[r2SCAN on HSE06 geometries] m-hafnia, defect pair of a Ti atom occupying a Hf lattice site and a Lu atom occupying a Hf lattice site, charge 0, spin 1/2, about C1 symmetry, nucleus: Lu with 7 O at 2.14 to 2.33 Å, part of the defect, 3.91 Å from the atom with the most spin: ∫(ρ↑ − ρ↓) dV over the atom's Voronoi cell = 0.002 electrons